| Formula | Space group | System | Theory | Remark | Result |
|---|---|---|---|---|---|
| Ni2CoV3 | No. 123 | (110) facet, film thickness 5.3 Å | r2SCAN meta-GGA | - | density of states within about 0.2 eV of the Fermi level 1.266 states/eV per atom |
| BiLa3O6 | No. 148 | S on the O site (site 2 of 2), site fraction 1/24 | MACE-MPA-0 (machine-learned potential) | - | substitution energy 2.29 eV |
| Hg2Cd3MgTe6 | No. 5 | Al on the Hg site (site 2 of 2), site fraction 1/6 | r2SCAN meta-GGA | - | lattice constant a 6.522 Å; lattice constant b 19.68 Å; lattice constant c 6.556 Å; mean distance from the doped site to its 4 nearest neighbours 2.670 Å; change in volume per atom -0.039 % |
| β-B3Si | - | Tl on the Si site (site 1 of 2), site fraction 1/16 | SOGGA | doubtful: the moment doesn't fit the electron count, so bands are partly filled on this k-mesh | net spin moment of the cell 0.885 μB; largest spin moment on one atom 0.146 μB |